Computed values

Task: estimate the DFT-PBEsol result for Si vacancy in IrSi (space group Pnma) (remark: the same calculation in r2SCAN missed its lab check on diffusion in compounds; the perfect crystal would probably distort at 0 K; a lower path may exist; the crystal distorts easily, so it may depend on the cell; may not be converged with the cell's size).
Answer: activation energy of diffusion, formation plus migration (along a, stoichiometric crystal at 300 °C) 3.65 eV and activation energy of diffusion, formation plus migration (along c, stoichiometric crystal at 300 °C) 3.65 eV